Calculations on a Ga atom (bonded to 5 O; to 4 O without the defect; 2.87 Å from the defect) at interstitial H (charge +1; as a hydroxyl; nearest metals Ga at 2.3 Å, Ga at 2.5 Å, Ga at 2.6 Å, Ga at 2.7 Å and Ga at 2.9 Å) in amorphous indium-gallium oxide (1:5 In:Ga) with r²SCAN (remark: such values missed their lab check; a learned potential made the glass) yield a C_Q (e²qQ/h) of ⁷¹Ga of -17.3 MHz and a η (EFG) of 0.56.